compound & system & method & remark & −log K$_{a}$ at 25 °C \\
\hline
reaction [Pt(C$_{2}$H$_{4}$NO$_{2}$)(H$_{2}$O)$_{2}$]⁺(aq) ⇌ [Pt(C$_{2}$H$_{4}$NO$_{2}$)(OH)(H$_{2}$O)](aq) + H⁺(aq) & ligand, in any protonation state: glycinate & LC-ωPBE-D3(BJ)/SMD//B3LYP-D4 with no outer waters and a literature proton hydration energy & the same calculation in ωB97M-V/SMD missed its lab check; the method's mean absolute error on like measurements is 4.1 log units & 5.0 \\
dissociation of aqueous [Pt(C$_{6}$H$_{5}$N$_{3}$)(H$_{2}$O)$_{3}$]²⁺ into [Pt(C$_{6}$H$_{5}$N$_{3}$)(OH)(H$_{2}$O)$_{2}$]⁺ and H⁺ & ligand, in any protonation state: benzotriazole & ωB97M-V/SMD//B3LYP-D4 with 12 explicit outer waters plus a DLPNO-CCSD(T) correction found without them & the same calculation in ωB97M-V/SMD missed its lab check; the method's mean absolute error on like measurements is 1.9 log units & 4.0 \\
dissociation of aqueous [Al(C$_{2}$H$_{4}$NO$_{2}$)(H$_{2}$O)$_{4}$]²⁺ into [Al(C$_{2}$H$_{4}$NO$_{2}$)(OH)(H$_{2}$O)$_{3}$]⁺ and H⁺ & ligand, in any protonation state: glycinate & PBE0-D3(BJ)/SMD//B3LYP-D4 with no outer waters and a literature proton hydration energy & the same calculation in ωB97M-V/SMD missed its lab check; the method's mean absolute error on like measurements is 4.1 log units & 1.2 \\
formation of neutral [Ru(C$_{2}$O$_{4}$)(H$_{2}$O)$_{4}$] plus H$_{2}$O and H⁺ from the [Ru(C$_{2}$HO$_{4}$)(H$_{2}$O)$_{5}$]⁺ cation in water & ligand, in any protonation state: oxalate & r²SCAN-D4/SMD//B3LYP-D4 with no outer waters and a literature proton hydration energy & the same calculation in ωB97M-V/SMD missed its lab check; the method's mean absolute error on like measurements is 4.0 log units & -0.6 \\